DFT results

[DFT-PBEsol] GaBNSb (P3m1), (11-20) surface, 8.6 Å film: density of states within about 0.2 eV of the Fermi level = 0.095 states/eV per atom
[DFT-r2SCAN] YHg (Pm-3m), (110) surface, 15.6 Å film: density of states within about 0.2 eV of the Fermi level = 0.883 states/eV per atom
[DFT-PBE] NbVCN (P3m1), (11-20) surface, 5.8 Å film: density of states within about 0.2 eV of the Fermi level = 0.776 states/eV per atom
[DFT-PBEsol] Hg2Mg (I4/mmm), (101) surface, 10.5 Å film (remark: doubtful): density of states within about 0.2 eV of the Fermi level = 0.365 states/eV per atom
[DFT-PBEsol] VMnAlB2 (Amm2), (010) surface, 5.8 Å film (remark: doubtful): density of states within about 0.2 eV of the Fermi level = 0.794 states/eV per atom
[DFT-PBE] Al4CuRu (P4/nmm), (100) surface, 8.3 Å film: density of states within about 0.2 eV of the Fermi level = 0.398 states/eV per atom
[DFT-r2SCAN] WTa2Si6 (C222), (001) surface, 19.6 Å film: density of states within about 0.2 eV of the Fermi level = 0.459 states/eV per atom
[LDA (VWN)] AlCuCo2, (001) surface slab, about 8 Å thick (on the ordered crystal's own axes): density of states within about 0.2 eV of the Fermi level = 1.137 states/eV per atom, spin polarisation near the Fermi level = -46.10 %, largest spin moment on one atom = 1.295 μB